{"formula": "amorphous 38.9Ta2O5·61.1PbO", "xc": "r2SCAN with HSE06's shift", "remark": "a learned potential made the glass", "theoretical Tauc gap energy E_T [eV]": 3.927, "real part of the refractive index at 633 nm": 2.188}
{"formula": "amorphous 37.3Ta2O5·21.4Lu2O3·41.3HfO2", "xc": "r2SCAN+rVV10", "remark": "a learned potential made the glass", "electronic contribution to the dielectric constant": 4.22, "static permittivity ε_s": 19.3}